DFT results

Calculations on AlYN2 (P3m1) with PET-OMat-S+D3(BJ) (machine-learned potential) yield a lowest q = 0 optical phonon frequency ν_opt (minus sign if imaginary) of 160.6 1/cm.
With r2SCAN, we obtain for Cd5MgS6 (P3m1) (lattice parameters set to MgCd5Se6 values) a lowest q = 0 optical phonon frequency ν_opt (minus sign if imaginary) of 29.86 1/cm.